Compound & Symmetry & Case & Functional & Electron work function [eV] \\
\hline
(110) Mn₃Si₄ surface & #139 & - & r²SCAN & 4.39 \\
Na3InBi2 & P21/c & (20-1) surface & r2SCAN+rVV10 & 3.01 \\
VFe4 & Fmmm & (013) surface & r²SCAN & 3.86 \\
(041) Ag₄LiSb surface & #65 & - & r²SCAN & 4.13 \\
(101̄2) GeNi₃Ti₂ surface & #194 & - & r²SCAN & 3.75 \\
(101̄0) GeMn₃Ti₂ surface & #194 & - & r²SCAN & 4.41 \\
(012) MoN₂Ti surface & #62 & - & r²SCAN & 3.43 \\
(101̄) O₆Sr₅Y surface & #12 & - & r²SCAN & 3.09 \\
(011) Cu₄Hf₃Si₄ surface & #71 & - & r²SCAN & 3.87 \\
HoRh2 & Fd-3m & (110) surface & r²SCAN & 3.99 \\
(101̄) HfNiPZr surface & #11 & non-spin-polarized & r²SCAN & 3.10 \\
(101) alpha-Si₄Zr₅ surface & - & - & r²SCAN & 4.37 \\